Relaxed structures from a DFT study of the aqueous cleavage of the B-O bond of B(OH)2-OSi(OH)3 (a cluster model of borosilicate glass) by F⁻; 6 further explicit waters

They can include metastable forms and fragments. Learned potentials proposed many of the starting structures.

The reactants' complex (1 B, 1 F, 17 H, 12 O and 1 Si atoms, charge -1, singlet), relaxed in B3LYP-D4 in a continuum of water:
32
pbc="F F F"
O -1.005 1.805 -2.305
Si -1.342 0.409 -1.545
O -2.238 -0.506 -2.551
O -2.124 0.745 -0.141
O 0.058 -0.349 -1.165
B 0.757 -1.524 -1.118
O 2.127 -1.381 -0.973
O 0.21 -2.763 -1.196
F -2.333 -2.733 -1.297
O 0.81 3.119 -0.803
O 1.245 0.788 2.214
O -0.744 2.591 1.457
O -2.472 -1.592 1.089
O 2.72 1.165 -0.069
O 0.046 -1.706 2.238
H -0.322 2.367 -1.844
H -2.388 -1.426 -2.175
H -2.32 -0.065 0.417
H 2.649 0.262 -0.456
H -0.796 -2.78 -1.252
H 0.283 3.079 0.031
H 1.532 2.471 -0.648
H 1.768 0.955 3.013
H 1.862 0.935 1.454
H -0.064 1.994 1.845
H -1.323 1.979 0.951
H -2.454 -2.12 0.249
H 2.608 -2.219 -0.903
H -1.576 -1.699 1.488
H 3.668 1.356 -0.01
H 0.505 -0.832 2.197
H 0.65 -2.328 1.806

The products' complex (1 B, 1 F, 17 H, 12 O and 1 Si atoms, charge -1, singlet), relaxed in B3LYP-D4 in a continuum of water:
32
pbc="F F F"
O 0.461 1.939 -0.476
Si -1.143 2.084 -0.76
O -1.299 3.558 -1.475
O -2.04 2.127 0.601
O -1.69 0.859 -1.695
B 1.143 -1.448 0.005
O 1.591 -0.407 -0.951
O 1.787 -1.357 1.305
F 1.48 -2.75 -0.601
O -1.874 -0.109 2.064
O 0.057 -0.5 -3.224
O -0.302 1.055 4.025
O -0.223 -3.262 -2.748
O -0.283 -1.35 0.203
O 1.594 1.291 2.093
H 0.91 1.071 -0.687
H -2.192 3.915 -1.586
H -2.041 1.3 1.163
H 2.555 -0.384 -1.044
H 2.72 -1.605 1.259
H -1.24 -0.601 1.487
H -1.083 0.397 -2.336
H 0.737 -0.444 -2.51
H -0.186 -1.452 -3.203
H -1.339 0.214 2.827
H 0.059 0.471 4.709
H 0.358 -3.165 -1.965
H -1.08 -3.533 -2.384
H 1.709 0.342 1.837
H -0.75 -1.123 -0.613
H 0.438 1.178 3.373
H 1.166 1.688 1.309

An intermediate (1 B, 1 F, 17 H, 12 O and 1 Si atoms, charge -1, singlet), relaxed in B3LYP-D4 in a continuum of water:
32
pbc="F F F"
O -0.059 -2.009 0.174
Si -1.029 -1.068 1.131
O -2.601 -1.231 0.709
O -0.91 -1.669 2.649
O -0.606 0.48 1.036
B 0.499 1.416 1.013
O 1.625 1.034 0.17
O -0.036 2.704 0.576
F 1.001 1.559 2.401
O 1.591 -0.904 3.501
O 2.529 -1.597 0.964
O -0.38 -1.438 -2.444
O -2.807 -0.166 -1.784
O 0.809 0.956 -2.426
O -1.539 2.308 -1.629
H 1.675 -1.929 0.598
H -2.81 -0.843 -0.182
H -0.045 -1.475 3.091
H 2.038 0.194 0.444
H -0.005 1.498 -2.354
H 2.086 -1.256 2.729
H 1.448 0.035 3.26
H 3.224 -2.164 0.598
H 0.675 3.338 0.407
H -0.085 -2.019 -3.161
H -0.127 -1.865 -0.806
H -2.44 0.745 -1.713
H -2.069 -0.684 -2.173
H 0.132 -0.584 -2.536
H 1.167 0.968 -1.498
H -1.909 3.143 -1.951
H -1.043 2.527 -0.793
